According to r2SCAN on HSE06 geometries, a Ga–Nb defect pair (Ga<sub>Zr</sub>–Nb<sub>Zr</sub>) in m-ZrO<sub>2</sub> (charge +1, spin 1/2, about C1 symmetry, nucleus: Nb with 7 O at 1.93 to 2.31 Å, part of the defect, 4.1 Å from the atom with the most spin) (remark: transition-metal guests' couplings missed their lab check; a lower, rearranged state exists; in a test radical the isotropic part was over 25% off the all-electron value) has an A<sub>iso</sub>(⁹³Nb) of 0.64 MHz and an anisotropic hyperfine constant b of ⁹³Nb (A∥ = a + 2b) of 0.34 MHz.
At the HSE level, a Nb–Zn defect pair (Nb<sub>Sn</sub>–Zn<sub>Sn</sub>) in rutile SnO<sub>2</sub> (charge +1, spin 1, about C1 symmetry, nucleus: Nb with 6 O at 1.83 to 2.10 Å, part of the defect, 4.89 Å from the atom with the most spin) (remark: transition-metal guests' couplings missed their lab check) shows an A<sub>iso</sub>(⁹³Nb) of -0.05 MHz and an anisotropic hyperfine constant b of ⁹³Nb (A∥ = a + 2b) of 0.12 MHz.
According to HSE, Nb incorporated on the Hf sublattice in monoclinic HfO<sub>2</sub> (charge 0, spin 1/2, about C1 symmetry, nucleus: Nb with 7 O at 2.00 to 2.26 Å, part of the defect and with the most spin) (remark: transition-metal guests' couplings missed their lab check; much of the isotropic part may be the PAW potential's error; the PAW potential put a test molecule's isotropic part far off; the orbital term is left out, and may be large) has an A<sub>iso</sub>(⁹³Nb) of -251 MHz.